DFT results

| formula | symmetry | system | theory | remark | result |
|---|---|---|---|---|---|
| cubic Y2O3 | Ia-3 | Si–Si defect pair (Si(Y)–Si(Y)), charge state +1, total spin 1/2, Y sites with CN = 6 (avg. Y–O 2.28 Å) and CN = 6 (avg. 2.28 Å), point group ≈ C1 | PBEsol on HSE06 geometries | this charge is never the stable one | spin population summed over all O atoms 0.37 electrons; spin population summed over all Si atoms 0.01 electrons; spin population summed over all Y atoms 0.62 electrons |
| zircon (ZrSiO4) | - | P–vacancy defect pair (P(Si)–V(O)), charge state 0, total spin 1/2, point group approx. Cs | r²SCAN on HSE06 geometries | - | spin population summed over all O atoms 0.22 electrons; spin population summed over all P atoms 0.10 electrons; spin population summed over all Si atoms 0.01 electrons; spin population summed over all Zr atoms 0.66 electrons |
| monoclinic ZrO2 | P21/c | vanadium (V, which isn't a vacancy) on Zr's site, charge +2, spin 1/2, about C1 symmetry | DD-PBE0 on HSE06 geometries | a lower, rearranged state exists | spin population summed over all O atoms 1.05 electrons; spin population summed over all V atoms -0.02 electrons; spin population summed over all Zr atoms -0.03 electrons |
| tetragonal SrTiO3 | I4/mcm | Tc on Ti's site, charge +1, spin 1, about C1 symmetry | DD-PBE0 on HSE06 geometries | some of the distortion may be the host's own | spin population summed over all O atoms 0.50 electrons; spin population summed over all Sr atoms 0.01 electrons; spin population summed over all Tc atoms 1.41 electrons; spin population summed over all Ti atoms 0.08 electrons |
| rutile (TiO2) | - | Pd substitutional on Ti (Pd(Ti)), q = +1, S = 1/2, approximately C1 symmetry | DD-PBE0 on HSE06 geometries | a lower, rearranged state exists | spin population summed over all O atoms 0.94 electrons; spin population summed over all Pd atoms 0.12 electrons; spin population summed over all Ti atoms -0.06 electrons |
| wurtzite ZnO | P63mc | S on O's site next to a vacancy of Zn, charge -1, spin 1/2, about Cs symmetry | HSE | this charge is never the stable one | spin population summed over all O atoms 0.37 electrons; spin population summed over all S atoms 0.56 electrons; spin population summed over all Zn atoms 0.07 electrons |
| alpha-quartz SiO2 | P3221 | S on O's site next to Sn on Si's site, charge +3, spin 1/2, about C1 symmetry | HSE | - | spin population summed over all O atoms 0.36 electrons; spin population summed over all S atoms 0.64 electrons; spin population summed over all Si atoms 0.00 electrons; spin population summed over all Sn atoms 0.00 electrons |
| rutile SnO2 | - | Y substitutional on Sn (Y(Sn)), charge state 0, total spin 1/2, point group approx. Cs | DD-PBE0 on HSE06 geometries | - | spin population summed over all O atoms 1.02 electrons; spin population summed over all Sn atoms -0.02 electrons; spin population summed over all Y atoms -0.01 electrons |